Computed values

Crystal & Space group & System & Theory & Remark & ²⁹Si Fermi contact term [MHz] & A_dip(²⁹Si) (A∥ = A_iso + 2A_dip) [MHz] \\
\hline
Si & - & tellurium-vacancy complex (Va_Si–Te_Si), charge -1, spin 1/2, about Cs symmetry, nucleus: Si with 4 Si at 2.36 to 2.39 Å, 4.05 Å from the atom with the most spin, mean of 2 alike & HSE06 & the isotropic part lacks core polarization & -25.8 & -3.99 \\
β-Si₃N₄ & P6₃/m, no. 176 & oxygen–aluminum complex (Oᵢ–Al_Si), charge +1, spin 1, about C1 symmetry, nucleus: Si with 4 N at 1.71 to 1.78 Å, 1.78 Å from the atom with the most spin & DD-PBE0 on HSE06 geometries & the isotropic part lacks core polarization & 11.8 & -0.19 \\
quartz (SiO₂) & P3₂21, no. 154 & phosphorus–nitrogen complex (P_Si–N_O), charge -1, spin 1/2, about C1 symmetry, nucleus: Si with 4 O at 1.60 to 1.63 Å, 2.98 Å from the atom with the most spin & r2SCAN on HSE06 geometries & this charge is never the stable one; the isotropic part lacks core polarization & 12.7 & 0.52 \\
4H-SiC & - & substitutional aluminum impurity at the silicon site (Al_Si), 4H polytype, charge 0, spin 1/2, on the hexagonal site of Si, about C1 symmetry, nucleus: Si with 4 C at 1.86 to 1.90 Å, 4.83 Å from the atom with the most spin & DD-PBE0 on HSE06 geometries & the cell is far too small for this state; sensitive to the k-mesh; the isotropic part lacks core polarization & 9.62 & -1.57 \\